Calculated properties

Q: What does HSE06 give for a pair made of a substitutional Pt impurity and an interstitial Na atom (Pt_Si–Na_i) in Si-I (spin-polarized, total moment 1 μB at charge state 0 and 0 μB at charge state -1) (remark: the spin is unsure; such values missed their lab check)?
A: The ΔE_rel at q = 0, initial geometry q = -1 is 0.15 eV, the Huang–Rhys factor in charge state 0, starting from the geometry of charge state -1 is 7.8, the ħω_eff, charge state q = 0, along the 0/-1 configuration coordinate is 19 meV, the ΔE_rel at q = -1, initial geometry q = 0 is 0.13 eV, the Huang–Rhys factor in charge state -1, starting from the geometry of charge state 0 is 7.4 and the ħω_eff, charge state q = -1, along the 0/-1 configuration coordinate is 18 meV.